According to SevenNet-0+D3(BJ) (machine-learned potential), PbMg₂F₆ (P3̄1m) has a bulk modulus K of 57 GPa. At the DFT-PBEsol level, a vanadium-for-molybdenum substitution in β-Mn-type Al₂Mo₃C (1 of 12 replaced) shows a ΔE_sub of -0.62 eV. According to r2SCAN+SOC, an indium-for-germanium substitution (In_Ge) in Rh₃La₂Ge (R3̄m) (1 of 4 replaced) has a density of states within about 0.4 eV of the Fermi energy of 0.492 states/eV per atom. At the PBEsol+DMFT level, a (100) slab of Pt₂CoHf (I4/mmm) (5.8 Å thick) shows a maximum long-time d-shell magnetic moment in the paramagnetic phase of 1.774 Bohr magnetons and an instantaneous d-shell moment (maximum over sites) of 1.926 Bohr magnetons. According to DFT-HSE06, a (112̄0) slab of NaIBr₂ (P6₃/mmc) (9.2 Å thick) has a calculated Eg^dir of 2.583 eV. According to DFT-r2SCAN, ZnCuRh₂Sc₄ (R3̄m) has a volume of 17.1 Å3/atom. At the DFT (LDA) level, Bi substituting for Se (site 1 of 4) in Zn3Al2Se6 (R3) (1 in 24) (remark: doubtful) shows a net spin magnetization integrated over the cell of 0.237 Bohr magnetons and a maximum local spin moment of 0.091 Bohr magnetons. According to DFT-r2SCAN, YAcCs₂S₄ (P2/m) has an a-axis length of 7.434 Å, a cell length b of 4.283 Å and a unit-cell parameter c of 8.464 Å.